Simulation summary

We ran DFT-PBEsol on the Pb solute atom at the (100) surface of Cu (No. 225) (unreconstructed vicinal (9 -1 1) surface, steps along [011], terrace width 11.4 Å, one Pb per 7.6 Å of step length, Pb substituting for a surface-layer Cu atom in the middle of the terrace) and found that its vertical distance above the unrelaxed terrace plane is 0.81 Å and its nearest Pb–Cu separation is 2.70 Å.